First-principles data

- monoclinic CaBiO$_2$Cl (P2$_1$/m): DFT (r2SCAN) bandgap pressure coefficient α$_P$ -32.0 meV/GPa, calculated volumetric deformation potential of the energy gap 1.47 eV, calculated V(∂E$_g$^dir/∂V) -1.24 eV, bulk modulus 46.0 GPa
- triclinic C$_{22}$H$_{24}$N$_4$O$_8$ (P$\bar{1}$): hybrid DFT (HSE06) calculated energy band gap 2.45 eV
- tetragonal ScMnCoB$_2$ (I$\bar{4}$m2): DFT (r2SCAN) volume per atom 10.6 Å3/atom
- tetragonal Sc$_2$Ru$_5$AlB$_2$ (P4/mbm): DFT (r2SCAN) width of the photon-energy range with hyperbolic dispersion 0.00 eV, absorptive part ε$_2$ of the interband dielectric function averaged from 800 to 2500 nm 44
- orthorhombic K$_2$ZnTe$_2$ (Ibam): r2SCAN+rVV10 principal EFG component V$_{zz}$ at the K site 0.81 ×10²¹ V/m², η$_Q$(K) 0.95, unsigned quadrupole coupling constant (QCC) of K 1.17 MHz, highest K NQR frequency 0.670 MHz, principal EFG component V$_{zz}$ at the Zn site 0.47 ×10²¹ V/m², η$_Q$(Zn) 0.20
- tetragonal Ba$_6$Fe$_8$S$_{15}$ (I4/m): DFT (r2SCAN) magnetic moment 0.00 μB/atom
- monoclinic Bi$_2$Pd$_3$O$_8$ (C2/m): DFT (r2SCAN) elastic stiffness constant C$_{11}$ 165 GPa, elastic stiffness constant C$_{12}$ 93.1 GPa, elastic stiffness constant C$_{13}$ 117 GPa, elastic stiffness constant C$_{22}$ 213 GPa, elastic stiffness constant C$_{23}$ 102 GPa, elastic stiffness constant C$_{33}$ 229 GPa
- monoclinic Ca$_6$AsP$_2$Br$_3$ (C2/m): r2SCAN+rVV10 shifted to the HSE06 gap long-wavelength limit of the optical refractive index n$_∞$ 2.32, ε$_{inf}$ 5.37, RI at 589 nm 2.55, birefringence Δn at long wavelengths 0.042, birefringence at 589 nm 0.118, direct absorption onset at α = 1 μm⁻¹ 2.53 eV
- Ca2NiGa2 (C2/m): DFT (r2SCAN) elastic stiffness constant C$_{46}$ 8.2 GPa
- orthorhombic Rh$_2$Sb (Pnma): DFT (r2SCAN) calculated electronic band gap E$_g$ with SOC included 0.00 eV
- NiAu2Zn2 (C2/m): DFT (r2SCAN) absorption cross section per unit volume of a small sphere in water from 400 to 700 nm 16 μm²/μm³, absorption cross section per unit volume of a small sphere in water from 700 to 1350 nm 5.3 μm²/μm³
- tetragonal Ag$_2$MgSbSe$_4$ (I$\bar{4}$), Mössbauer signal from 121Sb nuclei: r2SCAN+rVV10 Sb IS vs. InSb -4.64 mm/s, Sb Mössbauer quadrupole coupling constant e²qQ 0.49 mm/s, principal EFG component V$_{zz}$ at the Sb site -1.12 ×10²¹ V/m², η$_Q$(Sb) 0.00
- tetragonal Ag$_9$Al$_2$Sn (P4/mmm): DFT (r2SCAN) bulk modulus B 99 GPa
- tetragonal Rb$_2$NiO$_2$ (I4/mmm): r2SCAN+U mean Bader effective charge Q$_B$ of Rb 0.83 e, mean Bader effective charge Q$_B$ of Ni 0.74 e, mean Bader effective charge Q$_B$ of O -1.20 e
- monoclinic ZnIn$_4$Sn (P2$_1$/c): DFT (r2SCAN) d$_{NN}$(Zn–Zn) 2.61 Å, closest Zn–In contact distance 2.83 Å, d$_{NN}$(In–In) 2.99 Å, closest In–Sn contact distance 2.99 Å
- NbWMn4 (P-3m1, No. 164): DFT (r2SCAN) d ln μ/d ln V of the magnetic moment μ 1.96, bulk modulus 122 GPa